Computed values

PtFeZr2As2 (I-42d) by MACE-MPA-0 (machine-learned potential) → bulk modulus 153 GPa
HfNi2Si2 (I4/mmm), Ca substituting for Hf, 1 in 5 by GGA-PBEsol → average DOS within approximately ±0.4 eV of the Fermi level 0.573 states/eV per atom
In2MgPo4 (I-42m), (101) face, 5.7-Å-thick slab by HISS → calculated Eg^dir 2.127 eV
Zr3GeO8 (I-42m), Na substituting for Zr (8-fold site), 1 in 6 by HSE06 (remark: doubtful: it includes the strain energy of another functional's geometry) → substitution energy 13.36 eV
V2TiBaO8 (C2/m), (110) face, 14.1-Å-thick slab by r²SCAN (remark: doubtful: the cell isn't fully relaxed) → calculated Eg^dir 1.318 eV
CuPb2O3 (Immm) by GGA-PBEsol (remark: doubtful: the cells may be in different spin or electronic states, so their differences needn't come from the stated change) → calculated energy gap 0.00 eV
Ti7Nb3Ga3Sb3 (P-62m) by HSE06 → average DOS within approximately ±0.4 eV of the Fermi level 0.585 states/eV per atom
AlScO3 (P2_1/m), (010) face, 8.1-Å-thick slab by MACE-MPA-0 (machine-learned potential) → surface energy γ 1.48 J/m2
GaN, (110) film, about 8 Å thick by LDA (remark: doubtful) → workfunction 4.90 eV
ordered BaMg0.75Zn0.25 (P4/mmm), neutral Zn on the Mg site (next to 8 Ba and 6 Mg), 32-atom simulation cell by r²SCAN → average outward relaxation of the first-neighbor shell around the defect -0.060 angstrom, largest atomic shift in the host crystal 0.127 angstrom
Zn5Zr4Ca (P4/mmm), (110) face, 9.5-Å-thick slab by r²SCAN → average DOS within approximately ±0.2 eV of the Fermi level 0.754 states/eV per atom
InGaTe (P3m1), (11-20) surface, 8.3 Å film by MACE-MPA-0 (machine-learned potential) → surface energy γ 0.26 J/m2
Al3Zr12Sc (P4/mmm), neutral Zr vacancy defect (site 4 of 5), 32-atom simulation cell by HSE03 → average DOS within approximately ±0.4 eV of the Fermi level 0.885 states/eV per atom
Np (P4/nmm) by r2SCAN+SOC (remark: doubtful) → average Fermi velocity 1.872 10⁵ m/s
AuCuIn4 (P4/mmm) by r²SCAN → a-axis length 4.532 angstrom, cell length c 6.507 angstrom
Sn2NaKCl6 (R3) by HSE06 → calculated largest gap near EF 4.246 eV, calculated energy gap between occupied and unoccupied states 4.246 eV
W3V3N4 (P4mm), (110) face, 4.1-Å-thick slab by r2SCAN+SOC → workfunction 3.58 eV
Fe3Ni4Al (C2/m), Cu substituting for Al, 1 in 4 by GGA-PBEsol → average DOS within approximately ±0.4 eV of the Fermi level 0.827 states/eV per atom, spin polarization near EF -44.38 %, net spin magnetization integrated over the cell 37.11 μ_B, highest spin magnetic moment among all atomic sites 2.524 μ_B
InZnAu14 (P4/mmm) by r2SCAN+SOC → average DOS within approximately ±0.4 eV of the Fermi level 0.309 states/eV per atom
V2WB6 (P6/mmm), (10-10) surface, 18.1 Å film by r²SCAN → workfunction 5.31 eV
ordered Ga0.5Al0.5As (P3m1), neutral Al vacancy defect (site 2 of 3), 48-atom simulation cell by r²SCAN (remark: doubtful: the moment doesn't fit the electron count, so bands are partly filled on this k-mesh) → net spin magnetization integrated over the cell 1.14 μ_B, highest spin magnetic moment among all atomic sites 0.262 μ_B
SrRh2As2 (I4/mmm), (100) surface, 8.1 Å film by SevenNet-0 (machine-learned potential) → surface energy γ 0.83 J/m2
Mg3CdZn4S8 (P3m1), Bi substituting for Mg (site 1 of 3), 1 in 9 by SOGGA (remark: doubtful: it includes the strain energy of another functional's geometry) → substitution energy 3.78 eV
MoHf5Si4 (P4/m) by optB88-vdW → average DOS within approximately ±0.4 eV of the Fermi level 0.475 states/eV per atom
VCrRbCl6 (P312), (11-20) face, 9.3-Å-thick slab by MACE-MPA-0 (machine-learned potential) → surface energy γ 0.23 J/m2
Al2MoZr3N2 (P3m1), (11-20) face, 7.9-Å-thick slab by HSE06 → workfunction 3.12 eV
MnAu5Cu2 (Pbam), neutral Cu-on-Au antisite (site 3 of 3), 32-atom cell by GGA-PBEsol → average DOS within approximately ±0.4 eV of the Fermi level 0.365 states/eV per atom, spin polarization near EF -22.45 %, net spin magnetization integrated over the cell 16.46 μ_B, highest spin magnetic moment among all atomic sites 3.924 μ_B
RuMnCaGe2 (I-4m2) by GGA-PBEsol → average DOS within approximately ±0.4 eV of the Fermi level 0.511 states/eV per atom, spin polarization near EF -10.01 %, highest spin magnetic moment among all atomic sites 2.704 μ_B
ordered Cs0.8K0.2H, (11-20)-cut slab, slab thickness of about 9 Å, indexed in the ordered cell, Cs atoms nearest the surface replaced with Rb by HSE06 → VBM depth below vacuum 3.87 eV
Tl2Na3Br5 (C2/m), neutral Br vacancy defect (6-fold site), 30-atom simulation cell by LDA (remark: doubtful: the moment doesn't fit the electron count, so bands are partly filled on this k-mesh) → net spin magnetization integrated over the cell 0.706 μ_B, highest spin magnetic moment among all atomic sites 0.057 μ_B
Co4MgGe6 (I-42m), (001) face, 8.6-Å-thick slab by r²SCAN → workfunction 5.04 eV
ordered In0.5Ga0.5O (R-3m), (10-10) face, 3.5-Å-thick slab by HISS (remark: doubtful) → workfunction 5.45 eV